{"compound": "KGaTe2", "space_group": "I-42d", "method": "M06-SX", "computed E_g [eV]": 2.24}
{"compound": "VAgK2S4 (010)", "space_group": "Fddd", "system": "16.1 Å slab", "method": "r2SCAN", "CBM depth below vacuum [eV]": 4.11}
{"compound": "ZnCuHf", "space_group": "P31m", "system": "substitutional Cd on the Cu site (next to 6 Hf and 3 Zn), 1/9 substitution", "method": "BEEF-vdW", "substitution energy E_sub [eV]": 1.15}
{"compound": "ordered AlTa0.5Nb0.5O4", "space_group": "Cm", "system": "substitutional Sn on the Al site (site 1 of 2), 1/8 substitution", "method": "HSE06", "computed energy gap between occupied and unoccupied states [eV]": 0.000}
{"compound": "In5Ga3As8", "space_group": "R3", "system": "Pb substituting for Ga, 1 in 6", "method": "r2SCAN+SOC", "remark": "doubtful: it includes the strain energy of another functional's geometry", "substitution energy E_sub [eV]": 0.85}
{"compound": "In4Pd2Rh", "space_group": "I4/mmm", "method": "r2SCAN+SOC", "average DOS within approximately ±0.4 eV of the Fermi level [states/eV per atom]": 0.449}
{"compound": "BSiGeAs", "space_group": "P-4", "method": "MS2", "remark": "doubtful: it includes the strain energy of another functional's geometry", "ΔE_f [eV atom⁻¹]": -0.01}
{"compound": "Sn3Ge3Se5Te", "space_group": "P3m1", "system": "neutral Se self-interstitial, 36 atoms per supercell", "method": "HSE06", "computed energy gap between occupied and unoccupied states [eV]": 0.070}
{"compound": "GaAgMg2Ba (100)", "space_group": "I4mm", "system": "4.7 Å slab", "method": "HSE06", "remark": "doubtful", "average DOS within approximately ±0.2 eV of the Fermi level [states/eV per atom]": 0.555}
{"compound": "Al2Cr3WC2 (11-20)", "space_group": "P3m1", "system": "4.3 Å slab", "method": "PBEsol", "electron work function [eV]": 4.13}
{"compound": "TiVAl2", "space_group": "I4/mmm", "system": "(100) surface, 7.7 Å film", "method": "PET-OMat-S (machine-learned potential)", "E_surf [J/m^2]": 1.67}
{"compound": "ZrLaSi (100)", "space_group": "P4/nmm", "system": "4.3 Å slab", "method": "HSE06", "electron work function [eV]": 2.63}
{"compound": "CuRb4Si2O7", "space_group": "P-1", "system": "substitutional S on the O site (site 3 of 4), 1/14 substitution", "method": "r2SCAN", "length of lattice vector a [Å]": 6.355, "b-axis lattice constant [Å]": 7.342, "c [Å]": 7.358, "average distance from the dopant site to its nearest neighbor [Å]": 2.081, "relative change in volume per atom [%]": 5.666}
{"compound": "ordered In0.2Ga0.8As0.4Sb0.6 (11-20)", "space_group": "R3m", "system": "6.4 Å slab", "method": "r2SCAN", "VBM depth below vacuum [eV]": 4.98}
{"compound": "NbHf2TiTe8", "space_group": "P1", "system": "substitutional Se on the Te site (site 8 of 8), 1/16 substitution", "method": "SCAN+rVV10", "remark": "doubtful: the cell isn't fully relaxed", "substitution energy E_sub [eV]": -0.80}
{"compound": "Co3MoSiGe3", "space_group": "P1", "method": "r2SCAN", "average volume per atom [Å³ per atom]": 12.8}
{"compound": "Sn3HfS8", "space_group": "Pm", "system": "substitutional Sb on the Sn site (site 2 of 3), 1/6 substitution", "method": "HSE06+D3(BJ)", "remark": "doubtful: it includes the strain energy of another functional's geometry", "substitution energy E_sub [eV]": 0.86}
{"compound": "CaSrGe (110)", "space_group": "F-43m", "system": "13.0 Å slab", "method": "PBEsol+D3(BJ)", "remark": "doubtful: it includes the strain energy of another functional's geometry", "E_surf [J/m^2]": 0.95}
{"compound": "Th4N2Bi2SO", "space_group": "C222", "method": "HSE06", "computed E_g [eV]": 0.62}
{"compound": "Sn2AgLa2 (100)", "space_group": "P4/mbm", "system": "7.6 Å slab", "method": "PBEsol", "E_surf [J/m^2]": 0.99}
{"compound": "Ga2ZnGeO6", "space_group": "P-3m1", "system": "neutral Ge on the Ga site, 40 atoms per supercell", "method": "r2SCAN", "average outward breathing displacement of the defect's nearest neighbours [Å]": -0.057, "maximum atomic displacement in the host lattice [Å]": 0.099}
{"compound": "Sn3NiPd2Sc3", "space_group": "P-62m", "method": "PBEsol", "average DOS within approximately ±0.4 eV of the Fermi level [states/eV per atom]": 0.386}
{"compound": "AuO (110)", "space_group": "P21/c", "system": "7.8 Å slab", "method": "HSE06", "VBM depth below vacuum [eV]": 7.11}
{"compound": "RhCaN", "space_group": "P42/mmc", "system": "neutral Rh vacancy, pure-element reservoirs, 24-atom supercell", "method": "r2SCAN", "formation energy E_f [eV]": 2.09}
{"compound": "Cd2PbSeTe2", "space_group": "Cm", "method": "r2SCAN+SOC", "computed lowest direct band-gap energy E_dir [eV]": 1.508}
{"compound": "Y6AsN2S2", "space_group": "C2/m", "method": "HSE06", "average DOS within approximately ±0.4 eV of the Fermi level [states/eV per atom]": 0.319}
{"compound": "MgB", "space_group": "R-3m", "system": "neutral B vacancy, 52-atom cell", "method": "LDA", "average DOS within approximately ±0.4 eV of the Fermi level [states/eV per atom]": 0.205}
{"compound": "NiGe4 (101)", "space_group": "P4/nbm", "system": "5.7 Å slab", "method": "vdW-DF-C09", "remark": "doubtful: it includes the strain energy of another functional's geometry", "E_surf [J/m^2]": 0.96}
{"compound": "Pt5PdCu4", "space_group": "P4/mmm", "system": "(101) surface, 10.8 Å film", "method": "MACE-MPA-0 (machine-learned potential)", "E_surf [J/m^2]": 1.76}
{"compound": "CoPTe (001)", "space_group": "P21/c", "system": "11.5 Å slab", "method": "PBEsol", "average nearest-neighbor distance ⟨d_NN⟩ [Å]": 2.251, "vertical distance between the film's topmost and bottommost nuclei [Å]": 9.726, "minimum atomic pair distance r_min [Å]": 2.097}
{"compound": "β-Al9Mn3Si", "method": "r2SCAN+rVV10", "ΔE_f [eV atom⁻¹]": -0.26}
{"compound": "Ba2Pd4As3Bi", "space_group": "C222", "method": "PBEsol", "average DOS within approximately ±0.4 eV of the Fermi level [states/eV per atom]": 0.549}